Computed values

compound, space group, theory, result
Hf3MgRu4, P4/mmm, r2SCAN, interband ε2 (3 eV) 17; interband ε2 (5 eV) 11
ordered Hf0.5Ti0.5Rh, Cmcm, r2SCAN, permittivity at 633 nm (ε1) 0.11; permittivity at 633 nm (ε2) 17
Mg2Rh4Zn3, C2/m, r2SCAN, absorption of a small sphere in water (400 to 700 nm) 20 μm²/μm³; absorption of a small sphere in water (700 to 1350 nm) 4.3 μm²/μm³
NbTa2W8, C2/m, r2SCAN, bulk modulus 283 GPa
AlIn2Zr, P4/mmm, r2SCAN, wavelength (dip in reflectance) 670 nm; reflectance (dip in reflectance) 52 %
melilite-type Eu2MnO7Si2, -, r²SCAN+U, other spins edge below the valence band top 2.93 eV; other spins edge above the conduction band bottom 0.06 eV
GaP3Pt7Sr2, I-4m2, r2SCAN, states at the Fermi level per eV per atom of its element (Sr 4d) 0.16; states at the Fermi level per eV per atom of its element (Pt 5d) 0.34; states at the Fermi level per eV per atom of its element (Ga 4s) 0.047; states at the Fermi level per eV per atom of its element (Ga 4p) 0.11; states at the Fermi level per eV per atom of its element (P 3p) 0.33
AgSn3Y3, C2/m, r2SCAN, formation energy -0.73 eV per atom
ordered Hf0.5Zr1.5Ir, Pmc2_1, r2SCAN, resistivity times mean free path along worst axis 23.9 ×10⁻¹⁶ Ω m²
Cu6TiNbS8, P-4m2, r2SCAN, mean Bader basin volume (Cu) 14.2 Å³; mean Bader basin volume (Ti) 9.1 Å³; mean Bader basin volume (Nb) 12.7 Å³; mean Bader basin volume (S) 27.7 Å³
Li3MnS8U3, R-3m, r2SCAN, formation energy -1.63 eV per atom
ZrTaNi6, P-6m2, r2SCAN, resistivity times mean free path along worst axis 34.5 ×10⁻¹⁶ Ω m²
Al2Pd5Sc, I4/mmm, r2SCAN, bulk modulus 162 GPa
CsVSe3, C2221, r²SCAN+rVV10, states at the Fermi level 0.24 per eV per atom
MoNa2NpO6, P2_1/c, r²SCAN+U, volume 12.5 Å³ per atom
In2LaZn, Cmcm, r2SCAN, states at the Fermi level per eV per atom of its element (La 5d) 0.87; states at the Fermi level per eV per atom of its element (La 4f) 0.10; states at the Fermi level per eV per atom of its element (Zn 3d) 0.014; states at the Fermi level per eV per atom of its element (In 5s) 0.072; states at the Fermi level per eV per atom of its element (In 5p) 0.31
CaHf2N4Ti, Imma, r2SCAN, mean Bader charge (Ca) 1.37 e; mean Bader charge (Hf) 2.23 e; mean Bader charge (Ti) 1.77 e; mean Bader charge (N) -1.90 e
AmF5Ra, C2/c, r2SCAN, cohesive energy 5.23 eV/atom; density 7.95 g/cm³; formation energy with spin-orbit coupling -4.080 eV/atom
Ni3IrGa4, I4/mmm, r2SCAN, absorption of a small sphere in water (400 to 700 nm) 19 μm²/μm³; absorption of a small sphere in water (700 to 1350 nm) 6.7 μm²/μm³
FeAl2Se4, I-4, r2SCAN, shear modulus 18.9 GPa; Young's modulus 49.1 GPa; Poisson ratio 0.30; density 4.12 g/cm³; hydrostatic bulk modulus 41.5 GPa; universal anisotropy index 2.7
InO8P2Y, I-4m2, r²SCAN shifted to the HSE06 gap, refractive index at long wavelengths 1.75; electronic permittivity 3.06; refractive index at 589 nm 1.77; birefringence at long wavelengths 0.066; birefringence at 589 nm 0.067; Abbe number 64
La5PdSn2, Pbam, r2SCAN, absorption of a small sphere in water (400 to 700 nm) 20 μm²/μm³; absorption of a small sphere in water (700 to 1350 nm) 6.1 μm²/μm³
AgAlInZr, Pmmm, r2SCAN, volume 19.2 Å³ per atom
Co5La12Pd, C2/m, r²SCAN+rVV10, formation energy -0.01 eV per atom
Ca6N3IF2, P-3m1, r2SCAN, mean Bader charge (Ca) 1.45 e; mean Bader charge (N) -2.02 e; mean Bader charge (I) -0.81 e; mean Bader charge (F) -0.91 e
SrTi11O20, P-1, r²SCAN+U, gap slope with pressure -27.7 meV/GPa; calculated gap slope with log volume 4.15 eV; log moment slope with log volume 0.28; hydrostatic bulk modulus 150 GPa
C2CuRb, P4_2/mmc, r²SCAN + spin-orbit coupling, valence spin splitting 0.00 meV; valence spin splitting coefficient α 0.00 eV Å; conduction spin splitting 0.00 meV; conduction spin splitting coefficient α 0.00 eV Å
H8K2SrZn2, R-3m, r2SCAN, formation energy -0.36 eV per atom
BiCdCl, Cm, HSE06, calculated least direct gap 1.11 eV; calculated band gap with spin-orbit coupling 0.28 eV; calculated least direct gap with spin-orbit coupling 0.38 eV
KO7P2Yb, P2_1/c, r2SCAN, elastic constant (C11) 48.7 GPa; elastic constant (C12) 21.6 GPa; elastic constant (C13) 18.1 GPa; elastic constant (C22) 95.1 GPa; elastic constant (C23) 15.0 GPa; elastic constant (C33) 102 GPa
Al2H4O9Si2, Cc, r²SCAN+rVV10, calculated least direct gap 5.94 eV
Ba3O5SSc2, P4/mmm, r²SCAN shifted to the HSE06 gap, refractive index at 589 nm (across c) 2.12; refractive index at 589 nm (along c) 2.16